IGZO [P2/m, #10], complex formed by a Zn-on-Ga antisite and Hf replacing In, Ga and Zn ordered in rows, charge 0, on the In site with 6 O at 2.17 to 2.23 Å, atom: Zn with 5 O at 1.99 to 2.15 Å, part of the defect by PBEsol ΔSCF on r2SCAN geometries (remark: such values missed their lab check, which had only other elements) → Zn 2p core-level shift (CLS) referenced to the ideal bulk crystal -0.26 eV